DFT results

Within LDA, a 5-layer stack of BN in Ab Ca Bc Ca Ac stacking (anion positions in capital letters, lowest atomic plane first) (remark: not checked against measurements; the LDA lacks long-range dispersion) is found to have an areal binding energy per interlayer interface of 10.21 meV Å⁻².

Within LDA, a 5-layer stack of WSe2 in AbA BcB AbA BcB CbC stacking (sites lettered from the bottom, anions in capitals) (remark: not checked against measurements; the LDA lacks long-range dispersion) is found to have an areal binding energy per interlayer interface of 12.69 meV Å⁻².